{"formula": "shorted capacitor of wurtzite Al0.67Sc0.33N (0001) on Pt(111) and under Hf-ended HfN(111)", "case": "8 cation planes thick, ordered alloy with zigzag chains of the rarer cation, fcc Pt and rock-salt HfN strained to fit the film, abrupt single-domain model, polarized away from the top interface, at the interface that the polarization points away from", "xc": "r2SCAN+rVV10", "remark": "not checked against measurements", "density of atomic contacts across the interface between film-side N and electrode-side Hf [per nm²]": 10.9, "d_min(N_film–Hf_electrode) [angstrom]": 2.07, "average N(film)–Hf(electrode) bond length [angstrom]": 2.09, "density of atomic contacts across the interface between film-side Sc and electrode-side Hf [per nm²]": 10.9, "d_min(Sc_film–Hf_electrode) [angstrom]": 3.21, "average Sc(film)–Hf(electrode) bond length [angstrom]": 3.21}